DFT results

Compound; Symmetry; Theory; Remark; Mixing energy relative to LiO and NaO in the C2/m structure [meV per atom]
ordered Na0.5Li0.5O; Cm; PBEsol; doubtful: the cell and its end members may not have kept one structure; 4.908